Simulation summary

DFT (PBE) run on ordered ReS1.5Se0.5, sheet (remark: doubtful) finished: work function Φ = 4.67 eV
revPBE run on V3GeSe8, sheet finished: work function Φ = 5.17 eV
PBE+rVV10L run on GeSc2Se2Te2, sheet (remark: doubtful) finished: work function Φ = 5.44 eV
DFT (PBEsol) run on FeVSe2Te2, sheet (remark: doubtful) finished: work function Φ = 4.21 eV
DFT (PBE) run on SnCuO2, sheet, +0.8% uniaxial strain along the shortest lattice vector (remark: doubtful) finished: work function Φ = 5.13 eV
DFT-LDA run on MoSeTe, sheet finished: work function Φ = 4.91 eV
DFT (PBE) run on Ta2Nb2SSe7, sheet (remark: doubtful) finished: work function Φ = 4.89 eV
DFT (PBE) run on MoZrTiS6, sheet finished: work function Φ = 5.69 eV
DFT (PBE) run on RuPO3, sheet finished: work function Φ = 5.21 eV
r2SCAN meta-GGA run on ZrSnTe4, sheet finished: work function Φ = 5.47 eV
MS2 run on TaSnS2Se2, sheet (remark: doubtful) finished: work function Φ = 5.21 eV
DFT (PBEsol) run on WVSe2Te2, sheet, lattice fixed to that of WMoSe2Te2 (remark: doubtful) finished: work function Φ = 4.76 eV
DFT (PBE) run on Al2PbGeI2, sheet (remark: doubtful) finished: work function Φ = 4.00 eV
r2SCAN meta-GGA run on TaS2, sheet finished: work function Φ = 5.06 eV
DFT (PBEsol) run on MoVS4, sheet, lattice fixed to that of HfVS4 finished: work function Φ = 5.62 eV
DFT (PBEsol) run on Hf2Ti2S4TeSe3, sheet (remark: doubtful) finished: work function Φ = 5.35 eV
r2SCAN meta-GGA run on MoReTe4, sheet finished: work function Φ = 4.52 eV
r²SCAN+SOC run on NbWS2Se2, sheet, +1.5% biaxial strain in its plane (remark: doubtful) finished: work function Φ = 5.51 eV
HSE06 hybrid DFT run on Sb2TaNbTe8, sheet (remark: doubtful: this k-mesh is coarse for a metal) finished: work function Φ = 4.38 eV
DFT-LDA run on MoS2, sheet, +1% biaxial strain in its plane finished: work function Φ = 5.96 eV
DFT (PBEsol) run on WMoO6, sheet, -1.6% biaxial strain in its plane (remark: doubtful) finished: work function Φ = 8.70 eV
HSE03 run on ReSSe, sheet (remark: doubtful: this k-mesh is coarse for a metal) finished: work function Φ = 4.57 eV
r2SCAN meta-GGA run on SnSeTe, sheet (remark: doubtful) finished: work function Φ = 5.57 eV
r2SCAN meta-GGA run on WVS2Te2, sheet (remark: doubtful) finished: work function Φ = 4.64 eV
DFT (PBE) run on CrTe2, sheet, uniaxial strain of +1.6% parallel to the shortest primitive vector, no Poisson relaxation finished: work function Φ = 5.09 eV
DFT (PBE) run on MoReS2Te2, sheet, +2.4% uniaxial strain along the shortest lattice vector (remark: doubtful) finished: work function Φ = 3.64 eV
DFT-LDA run on ordered ReS0.5Se1.5, sheet (remark: doubtful) finished: work function Φ = 4.39 eV
revPBE run on CuO, sheet, +1.2% uniaxial strain in its plane, at right angles to a shortest lattice vector finished: work function Φ = 4.66 eV
DFT (PBE) run on Ga2Se2Te, sheet (remark: doubtful) finished: work function Φ = 5.07 eV
DFT (PBEsol) run on Ti4S4Te3Se, sheet finished: work function Φ = 4.78 eV
PBE0 run on ordered FeS0.5Se0.5, sheet, -1.5% uniaxial strain along the shortest lattice vector (remark: doubtful: the k-mesh, or the interpolation on it, may be too coarse) finished: work function Φ = 4.64 eV
DFT (PBEsol) run on HfVSe2Te2, sheet (remark: doubtful) finished: work function Φ = 5.08 eV